## α-cristobalite SiO2 (101) with silanol number α_OH = 4.9 nm⁻² (single silanols), surface O atom (bonded to H and Si, and to In of the adsorbate; donating an H bond to O; 0.1 Å below the adsorbate-free surface's top heavy atom) beside intact adsorbed InCl3, surface coverage 0.61 nm⁻²
r²SCAN ΔSCF on r²SCAN+rVV10 geometries results
remark: its lab check passed, but had no case like this
O 1s core-level binding energy (CLBE, from the surface's pre-adsorption vacuum level, aligned to one measured peak): 539.44 eV
binding energy offset of the oxygen 1s photoemission peak from the substrate's own peak: 1.47 eV
initial-state contribution to the substrate-referenced oxygen 1s binding-energy shift: 1.45 eV
final-state component of the O 1s CLS (referenced to the substrate line): 0.02 eV